PET-MAD-S 1.6 (machine-learned potential) run on ZrTaSiGe [Pmmm] finished: volume = 17 Å³/atom
PBE+U run on triclinic Na₂Co₅Ge₄O₁₄ [No. 2] finished: volume = 13 Å³/atom